* bare Ru(0001), reaction Ru(dmbd)(CO)3 → C9H9O3Ru* + H* (by C-H scission; Ru(dmbd)(CO)3 = tricarbonyl(2,3-dimethylbutadiene)ruthenium) at a full inhibitor layer of aniline (bound by aniline → C6H6N* + ½ H2; 1.9 per nm²), 1.57 nm² cell: r²SCAN+rVV10 (remark: not checked against measurements; an unconfirmed saddle; other bonds change too) transition-state energy (relative to the separated reactants) -2.53 eV, shift of the transition-state energy by the inhibitor (inhibited less uninhibited surface, each at its best site) 1.32 eV
* initially clean m-HfO2(-111) after O → 2 Br exchange at 3.1 O sites per nm², reaction O(surface) + 2 HBr(g) → 2 Br(surface) + H2O(g), 1.31 nm² cell: HSE06//r²SCAN+rVV10 (remark: not checked against measurements) mean reaction energy (from zero up to this coverage) -1.42 eV, mean reaction energy (from 1.5 per nm² up to this coverage) -0.89 eV